According to HSE06-D3//r²SCAN+rVV10, Al(NMe2)3 adsorbed on Si(100)-(2×1), with one Cl on each dimer atom (coverage 0.85 per nm², reacted: AlC6H18N3Cl (with Cl from the surface, on Si)) (remark: not checked against measurements; counts from the monomer, though the vapour can be largely dimers; other products may be lower) has an energy of reactive adsorption from the gas phase, negative for exothermic adsorption of -0.96 eV.

According to scalar-relativistic MP2, an isolated system of one neutral nickel atom and one neutral tungsten atom (lowest-energy electronic solution found, head-on encounter, energy as E$_{CM}$) (remark: not checked against measurements; lacks spin-orbit coupling, which matters here; far from CCSD(T), as second order isn't enough) has a r$_{min}$ at 10 eV of 1.432 Å.

At the transition-state theory on RPBE with PBEsol's prefactor level, a single Mo adatom on one pseudomorphic layer of Co grown on Cu(100) (remark: not checked against measurements; the adatom is metastable, as it's lower once it enters or rearranges the surface; the added element's arrangement is assumed; the prefactor is assumed, and may be tenfold off) shows an exchange frequency per pathway with a surface atom at 25 °C of 500000 s⁻¹, an exchange frequency per pathway with a surface atom at 100 °C of 1.1e+07 s⁻¹, an exchange frequency per pathway with a surface atom at 250 °C of 3.4e+08 s⁻¹ and an exchange frequency per pathway with a surface atom at 400 °C of 2.4e+09 s⁻¹.

At the DFT (LDA) level, Mn guest atoms at the symmetric (10-12)[1-210] tilt boundary of hcp Ru (substitutional (Ru replaced), solute loading 1.46 atoms per nm²) (remark: the functionals differ on the solute's moment) shows a m_Mn, magnetic moment of the Mn solute of 0.00 Bohr magnetons.

At the LAK on r²SCAN geometries level, an In atom (with a share of the trapped electrons; neighbours O at 2.08, 2.09, 2.24 and 2.29 Å; nearest metal Zn at 2.58 Å; 1.68 Å from the defect) at an O vacancy (charge 0; the missing O was bonded to 3 In and 1 Zn; nearest metals In at 1.7 Å, Zn at 1.8 Å, In at 2.2 Å, In at 3.0 Å and In at 3.3 Å) in amorphous In-Zn oxide (In:Zn = 2:1) (remark: such values missed their lab check, which had only other elements; a learned potential made the glass; it may ionize in a larger cell) shows a nuclear quadrupole interaction constant C_Q(¹¹⁵In) of 212 MHz and a quadrupole asymmetry parameter η of 0.12.

According to r²SCAN-D4/SMD//B3LYP-D4 with 12 explicit outer waters, the acid ionization of [Ti(C$_{4}$H$_{4}$O$_{6}$)(OH)$_{2}$(H$_{2}$O)$_{2}$] to [Ti(C$_{4}$H$_{3}$O$_{6}$)(OH)$_{2}$(H$_{2}$O)]⁻ and H⁺ with loss of H$_{2}$O in aqueous solution (ligand, in any protonation state: L-tartrate) (remark: the same calculation in ωB97M-V/SMD missed its lab check; the method's mean absolute error on like measurements is 2.6 log units) has a negative base-10 logarithm of the acid dissociation constant at 25 °C of -0.7.

According to LAK on r²SCAN geometries, a Ga atom (bonded to 4 O at 1.82 to 1.86 Å) in amorphous InGaZnO4 (cooled at 270 K/ps) (defect-free, quenched sample 6) (remark: such values missed their lab check; a learned potential made the glass) has a ⁷¹Ga C_Q of 11.9 MHz.

At the DFT-r2SCAN level, Cl at a vacancy trap on the Ta sublattice of tantalum(III) nitride in P-62m, no. 189 (lowest-energy Ta site, Cl coordinated by 1 Ta and 6 N) (remark: not checked against measurements; the small cell strains the interstitial, raising its energy; includes the vacancy's move to another kind of site) shows a vacancy trapping energy of interstitial chlorine neglecting zero-point energy (positive when trapping is favorable) of 3.65 eV and a vacancy trapping energy of interstitial chlorine with zero-point correction (positive when trapping is favorable) of 3.67 eV.

At the DFT-r2SCAN level, Cl on O's site in amorphous Ga-Zn oxide (Ga:Zn = 1:5) (at an O site originally bonded to Ga at 1.84 Å, Zn at 1.96 Å, Zn at 2.06 Å, Zn at 2.15 Å) (remark: a learned potential made the glass; not checked against measurements; one site in one model) shows an incorporation energy of ½Cl$_{2}$ into the O vacancy (initial charge 0, final charge +1, Fermi energy at the CBM, negative if exothermic) of -2.08 eV and an incorporation energy of ½Cl$_{2}$ into the O vacancy (initial charge +2, final charge +1, Fermi energy at the CBM, negative if exothermic) of -3.16 eV.

At the BEEF-vdW on rev-vdW-DF2 geometries level, an ordered monolayer of the sulfonic acid C8H18O3S (R-SO3H → RSO3* + H*, R = octyl, H* on a surface anion) on bare m-HfO$_{2}$(-111) surface (molecules packed at 4.58 per nm², 2 to a cell) (remark: not checked against measurements) shows a per-molecule reaction energy ΔE$_{r}$ (from the uncoated surface and gaseous reactant, ΔE$_{r}$ < 0 favorable) of -2.19 eV.

According to rev-vdW-DF2, Mo$_{4}$O$_{11}$ in P2$_{1}$/c, no. 14 (remark: not checked against measurements; has imaginary modes) has a formation energy per atom of -2.1 eV/atom. When it is measured, the formation enthalpy is -2834 kJ/mol (mP60, single crystal, 298.15 K, derived from peritectic phase equilibrium).

At the RPBE on rescaled rev-vdW-DF2 geometries level, the N_Al defect in the topmost plane of the Al-terminated (100) surface of RuAl (N displaced from the lattice site after relaxation) (remark: the same calculation in rev-vdW-DF2 missed its lab check on pure metals) shows a N-on-Al defect formation energy E$_{f}$ (chemical potentials: gas-phase NH$_{3}$ − 3/2 H$_{2}$ for N, elemental solid for Al) of 3.11 eV and an impurity segregation energy, E(this site) − E(same site type 5.8 Å deep) of -1.85 eV.